* ZnGaAsS (R3m), fluorine substitutional on sulfur: HSE06 hybrid DFT (1+/1-) defect level above the top of the valence band 1.22 eV, (1+/1-) defect level below the bottom of the conduction band 0.70 eV
* zincblende cadmium(II) telluride (F-43m), defect pair of a chlorine substitutional on tellurium and a phosphorus substitutional on tellurium: r2SCAN meta-GGA (remark: the host may rearrange around Cl_Te–P_Te(+2)) (2+/0) defect level above the top of the valence band -0.31 eV
* stillwellite-type barium borophosphate, potassium substitutional on barium: r²SCAN with HSE06 band edges (remark: further charges may be stable) acceptor ionization energy (0/1-) 1.42 eV, (0/1-) defect level below the bottom of the conduction band 6.11 eV
* Pb3ZrTi2O9 (Cm), vacancy on the titanium sublattice, 2a position with (x, y, z) = (0.65, 0, 0.17): HSE06 hybrid DFT (remark: further charges may be stable) (1+/0) defect level above the top of the valence band 0.38 eV, donor ionization energy (1+/0) 3.01 eV, (0/4-) defect level above the top of the valence band 0.61 eV, (0/4-) defect level below the bottom of the conduction band 2.77 eV
* wurtzite aluminium nitride, defect pair of an oxygen substitutional on nitrogen and a silicon substitutional on aluminum: HSE06 hybrid DFT (remark: at or just beyond a band edge in HSE06) (1-/2-) defect level above the top of the valence band 5.69 eV, (1-/2-) defect level below the bottom of the conduction band -0.10 eV
* O3-NaRhO2 (R-3m), Mg on Na's site: DD-RSH-CAM (remark: further charges may be stable) (1+/0) defect level above the top of the valence band 3.32 eV, donor ionization energy (1+/0) 1.03 eV
* BaSr2GaO4F (I4/mcm), O vacancy: HSE06 hybrid DFT (remark: further charges may be stable) (2+/1+) defect level above the top of the valence band 2.43 eV, (2+/1+) defect level below the bottom of the conduction band 3.30 eV, (1+/0) defect level above the top of the valence band 2.82 eV, donor ionization energy (1+/0) 2.91 eV
* zinc rhodate spinel, interstitial hydrogen: DD-RSH-CAM (1+/0) defect level above the top of the valence band 2.22 eV, donor ionization energy (1+/0) 1.47 eV, acceptor ionization energy (0/1-) 3.33 eV, (0/1-) defect level below the bottom of the conduction band 0.35 eV
* α-bismuth triselenide, zirconium substitutional on bismuth: HSE06 hybrid DFT (remark: further charges may be stable) (1+/0) defect level above the top of the valence band 0.79 eV, donor ionization energy (1+/0) 0.00 eV
* tetradymite (Bi2Te2S) (R-3m), fluorine substitutional on sulfur: DD-RSH-CAM (remark: further charges may be stable) (1+/0) defect level above the top of the valence band 0.65 eV, donor ionization energy (1+/0) 0.00 eV
* alpha-aluminium oxide (R-3c), defect pair of a chlorine substitutional on oxygen and interstitial oxygen: r2SCAN meta-GGA (remark: at or just beyond a band edge in HSE06) (1-/3-) defect level above the top of the valence band 7.53 eV
* h-boron nitride, defect pair of a carbon substitutional on boron and antisite nitrogen on the boron sublattice: HSE06 hybrid DFT (remark: some electrons of C_B–N_B(-2) may be the host's own) (1-/2-) defect level above the top of the valence band 4.87 eV, (1-/2-) defect level below the bottom of the conduction band 0.68 eV
* ordered Mg0.125Zn0.875Se (F-43m), zirconium substitutional on magnesium: r²SCAN with HSE06 band edges (remark: further charges may be stable) (2+/1+) defect level above the top of the valence band 1.49 eV, (2+/1+) defect level below the bottom of the conduction band 1.00 eV, (1+/0) defect level above the top of the valence band 2.31 eV, donor ionization energy (1+/0) 0.18 eV
* Ag3NbSe2S2 (Cmm2), nitrogen substitutional on sulfur: DD-RSH-CAM (remark: further charges may be stable) acceptor ionization energy (0/1-) 0.92 eV, (0/1-) defect level below the bottom of the conduction band 2.06 eV
* Au3NbTe4 (P-43m), interstitial niobium: r²SCAN+rVV10 with HSE06 band edges (2+/1+) defect level above the top of the valence band 0.18 eV, (2+/1+) defect level below the bottom of the conduction band 1.39 eV, (1+/0) defect level above the top of the valence band 0.94 eV, donor ionization energy (1+/0) 0.64 eV, acceptor ionization energy (0/1-) 1.11 eV, (0/1-) defect level below the bottom of the conduction band 0.46 eV
* ordered Mg0.5Cd0.5O (Cm), aluminum substitutional on magnesium, 2a position with (x, y, z) = (0.26, 0, 0.76): r²SCAN with HSE06 band edges (remark: Its formation energy is below zero at every Fermi level, so either the crystal takes up this defect in bulk, or a competing phase that would limit it isn't listed) (1+/0) defect level above the top of the valence band 2.36 eV, donor ionization energy (1+/0) 0.06 eV
* V2Te2O9 (P21/c), interstitial oxygen: HSE06 hybrid DFT (0/2-) defect level above the top of the valence band 2.62 eV, (0/2-) defect level below the bottom of the conduction band 0.61 eV
* rock-salt MgS (Fm-3m), Dy on Mg's site: HSE06 hybrid DFT (remark: further charges may be stable; 4f levels left out) (1+/0) defect level above the top of the valence band 3.78 eV, donor ionization energy (1+/0) 0.02 eV
* monoclinic zirconium oxide, defect pair of a magnesium substitutional on zirconium and a niobium substitutional on zirconium: r2SCAN meta-GGA (1-/2-) defect level above the top of the valence band 3.65 eV, (2-/3-) defect level above the top of the valence band 4.10 eV
* tetragonal yttrium oxide fluoride, interstitial yttrium: DD-RSH-CAM (3+/2+) defect level above the top of the valence band 5.05 eV, (3+/2+) defect level below the bottom of the conduction band 3.35 eV, (2+/1+) defect level above the top of the valence band 5.65 eV, (2+/1+) defect level below the bottom of the conduction band 2.76 eV, (1+/0) defect level above the top of the valence band 6.98 eV, donor ionization energy (1+/0) 1.43 eV
* Ca4SiN4 (P21/c), lithium substitutional on calcium, Wyckoff position 4e at (0.35, 0.65, 0.23): r²SCAN with HSE06 band edges acceptor ionization energy (0/1-) 0.71 eV, (0/1-) defect level below the bottom of the conduction band 1.75 eV
* lanthanum copper oxysulfide (P4/nmm), nitrogen substitutional on sulfur: r²SCAN with HSE06 band edges (remark: further charges may be stable) acceptor ionization energy (0/1-) 1.05 eV, (0/1-) defect level below the bottom of the conduction band 1.84 eV
* Ga5As3Se3 (Pmm2), interstitial hydrogen: DD-RSH-CAM (remark: further charges may be stable) (1+/1-) defect level above the top of the valence band 1.59 eV, (1+/1-) defect level below the bottom of the conduction band 0.11 eV
* InAlTe3 (Cc), Te vacancy, site 4a at 0.39 0.43 0.65: HSE06 hybrid DFT (remark: further charges may be stable) (2+/0) defect level above the top of the valence band 0.03 eV, (2+/0) defect level below the bottom of the conduction band 1.57 eV, acceptor ionization energy (0/1-) 1.49 eV, (0/1-) defect level below the bottom of the conduction band 0.12 eV, (1-/2-) defect level above the top of the valence band 1.59 eV, (1-/2-) defect level below the bottom of the conduction band 0.01 eV